## cubic PbCNi3 (Pm-3m, #221)
MACE-MPA-0 (machine-learned potential) results
average volume per atom: 12.3 A^3/atom